First-principles data

According to r²SCAN, HgAg2GeSSe3 (space group Cm) has a shortest distance from Ag to its first shell of neighbours of 2.493 Å and a longest distance from Ag to its first shell of neighbours of 2.678 Å.
At the PBEsol level, NiPdAg3 (space group P2/m) shows a shortest distance from Ag to its first shell of neighbours of 2.641 Å and a longest distance from Ag to its first shell of neighbours of 2.855 Å.
At the r²SCAN level, AgSnGaF6 (space group P3) (+3% biaxial strain in the (0001) plane, other dimensions held) shows a shortest distance from Ag to its first shell of neighbours of 2.494 Å.